DFT results

Li8Se3SO16 (P1) | DFT-r2SCAN | volume 12.5 Å³/atom
orthorhombic NaBiS2 (Fdd2) | DFT-PBE | volume 24.5 Å³/atom